At the r²SCAN + SOC level, Rb3BrClF (P21/m, No. 11) shows a valence spin splitting of 0.00 meV, a valence spin splitting coefficient α of 0.00 eV Å, a conduction spin splitting of 0.00 meV and a conduction spin splitting coefficient α of 0.00 eV Å.
According to r²SCAN + SOC, Ba6PoO8 (Fm-3m, No. 225) has a valence spin splitting of 0.00 meV, a valence spin splitting coefficient α of 0.00 eV Å, a conduction spin splitting of 0.00 meV and a conduction spin splitting coefficient α of 0.00 eV Å.
At the r²SCAN + SOC level, CH10BN3 (I41/amd, No. 141) shows a valence spin splitting of 0.00 meV, a valence spin splitting coefficient α of 0.00 eV Å, a conduction spin splitting of 0.00 meV and a conduction spin splitting coefficient α of 0.00 eV Å.
At the r²SCAN + SOC level, Rb2LiVO4 (Cmc21, No. 36) shows a valence spin splitting of 0.00 meV and a conduction spin splitting of 0.00 meV.
According to r²SCAN + SOC, Cs3NaCu2Cl6 (P-3m1, No. 164) has a valence spin splitting of 0.00 meV, a valence spin splitting coefficient α of 0.00 eV Å, a conduction spin splitting of 0.00 meV and a conduction spin splitting coefficient α of 0.00 eV Å.
At the r²SCAN + SOC level, CsRb5H6 (C2/m, No. 12) shows a valence spin splitting of 0.00 meV, a valence spin splitting coefficient α of 0.00 eV Å, a conduction spin splitting of 0.00 meV and a conduction spin splitting coefficient α of 0.00 eV Å.
At the r²SCAN + SOC level, Rb2La2TiS6 (C2/m, No. 12) shows a valence spin splitting of 0.00 meV, a valence spin splitting coefficient α of 0.00 eV Å, a conduction spin splitting of 0.00 meV and a conduction spin splitting coefficient α of 0.00 eV Å.
At the r²SCAN + SOC level, NH4Y(SO4)2·H2O (P21/c, No. 14) shows a valence spin splitting of 0.00 meV, a valence spin splitting coefficient α of 0.00 eV Å, a conduction spin splitting of 0.00 meV and a conduction spin splitting coefficient α of 0.00 eV Å.